Simulation summary

spinel CdFe2O4 [Fd-3m]
functional: BEEF-vdW
spin contribution to the Fe magnetic moment: 3.73 Bohr magnetons